Au$_{3}$NaO$_{4}$ (C2/m), (20$\bar{3}$) slab; r2SCAN; γ$_{surf}$ 0.26 J m⁻²
Nb2Se3 (P21/m); PBEsol; compression modulus 89 GPa
MgRbBr$_{3}$ (P6$_{3}$/mmc); r2SCAN+rVV10; mean atomic volume 30.4 Å^3/atom
Ga$_{2}$Ti$_{6}$C (P4/mmm); PBEsol; G 81 GPa; elastic modulus 205 GPa
MnP-type zirconium monotelluride (Pnma); r2SCAN+rVV10; calculated bandgap 0.00 eV
Cd5TeS4 (P3m1); HSE06; calculated smallest direct gap 0.56 eV; vs experimental value: CdS0.8Te0.2 (alloy, wurtzite, P63mc): optical gap = 2.0 eV (film, direct allowed transition, optical transmission)
Cr2Te3 (P-31c); r2SCAN; ρ$_{calc}$ 6.28 g/cm^3; decomposition energy (negative if stable) -8 meV atom⁻¹; atomisation energy per atom 3.22 eV/atom; density of states at the Fermi level 0.23 per eV per atom; vs experimental value: density = 7 g/cm³
Ga$_{2}$Fe$_{5}$Si (I4/mmm); PBEsol+DMFT at 600 K with a fixed double counting; magnetic-ion contribution to the states at the poorer edge of the DMFT gap (0 if there is no gap or a wide band sets it) 0.00 %; site-averaged persistent magnetic moment μ_Fe in DMFT 1.52 μB